Calculated properties

When SiI3 adsorbate on the silicon-terminated (111) face of TiSi2 in the C54 structure is calculated with rev-vdW-DF2, the closest I(ads)–Si(surf) contact is 3.06 Å, the closest Si(ads)–Ti(surf) contact is 2.57 Å, the shortest adsorbate-surface Si-Si bond length is 2.80 Å and the length of the longest I-Si bond within the adsorbed species is 2.63 Å.